First-principles data

| Compound | System | Method | Result |
|---|---|---|---|
| gaseous AlCl3(NMe3)⁻ | doublet, in loosely held pieces, anion of: trichloro(trimethylamine)aluminium | ωB97X-D3(BJ) | zero-point energy correction 3.209 eV |
| gaseous i-C4H10⁺ | doublet, cation of: isobutane | ωB97X-D3(BJ) | zero-point energy correction 3.440 eV |
| gaseous Ta(OMe)4⁺ | singlet, cation of: tetramethoxotantalum | ωB97X-D3(BJ) | zero-point energy correction 4.593 eV |
| gaseous SnHCl2⁻ | singlet, anion of: dichlorohydridotin | ωB97X-D3(BJ) | zero-point energy correction 0.214 eV |
| gaseous MgS⁺ | doublet, cation of: magnesium monosulfide | ωB97X-D3(BJ) | zero-point energy correction 0.031 eV; harm. freq. 507 cm^-1 |
| gaseous AsMe2⁺ | singlet, cation of: dimethylarsenic | ωB97X-D3(BJ) | zero-point energy correction 1.965 eV |
| gaseous SnCl | name: tin monochloride | ωB97X-D3(BJ) | zero-point energy correction 0.022 eV; harm. freq. 362 cm^-1 |
| gaseous CHCl=CHCl | name: (Z)-1,2-dichloroethylene | ωB97X-D3(BJ) | zero-point energy correction 0.946 eV; harmonic wavenumber of the lowest-frequency vibration 170 cm^-1; max. harmonic vib. freq. 3255 cm^-1 |
| gaseous MnOCl2 | name: dichlorooxomanganese | ωB97X-D3(BJ) | zero-point energy correction 0.146 eV |
| gaseous Sr(OH)2⁻ | doublet, anion of: dihydroxostrontium | ωB97X-D3(BJ) | zero-point energy correction 0.628 eV; harmonic wavenumber of the lowest-frequency vibration 104 cm^-1; max. harmonic vib. freq. 3985 cm^-1 |
| gaseous Ir(EtCp)(CO)2⁻ | doublet, anion of: dicarbonyl(ethylcyclopentadienyl)iridium | ωB97X-D3(BJ) | zero-point energy correction 4.198 eV |
| gaseous GaH3(OMe2) | name: (dimethyl ether)trihydridogallium | ωB97X-D3(BJ) | zero-point energy correction 2.805 eV |
| gaseous Au(PMe3)⁻ | singlet, in loosely held pieces, anion of: (trimethylphosphine)gold | ωB97X-D3(BJ) | zero-point energy correction 3.097 eV |
| gaseous SnF2 | name: tin difluoride | ωB97X-D3(BJ) | zero-point energy correction 0.087 eV |
| gaseous ReF3 | name: rhenium trifluoride | ωB97X-D3(BJ) | zero-point energy correction 0.168 eV |
| gaseous CuHF | name: fluorohydridocopper | ωB97X-D3(BJ) | zero-point energy correction 0.223 eV |
| gaseous GeCl2(OMe2)⁺ | doublet, cation of: dichloro(dimethyl ether)germanium | ωB97X-D3(BJ) | zero-point energy correction 2.330 eV |
| gaseous WH5 | name: tungsten pentahydride | ωB97X-D3(BJ) | zero-point energy correction 0.953 eV; harmonic wavenumber of the lowest-frequency vibration 281 cm^-1; max. harmonic vib. freq. 2112 cm^-1 |
| gaseous ZnF(NH2) | name: amidofluorozinc | ωB97X-D3(BJ) | zero-point energy correction 0.727 eV; harmonic wavenumber of the lowest-frequency vibration 160 cm^-1; max. harmonic vib. freq. 3664 cm^-1 |
| gaseous YCp⁺ | doublet, cation of: (cyclopentadienyl)yttrium | ωB97X-D3(BJ) | zero-point energy correction 2.306 eV |
| gaseous YMe2(OH)⁺ | doublet, cation of: hydroxodimethylyttrium | ωB97X-D3(BJ) | zero-point energy correction 2.145 eV |
| gaseous SiHF2⁻ | singlet, anion of: difluorosilyl radical | ωB97X-D3(BJ) | zero-point energy correction 0.315 eV |
| gaseous MnH(CO)4 | name: tetracarbonylhydridomanganese | ωB97X-D3(BJ) | zero-point energy correction 1.128 eV |
| gaseous Ir(acac)2 | name: bis(acetylacetonato)iridium | ωB97X-D3(BJ) | zero-point energy correction 6.216 eV |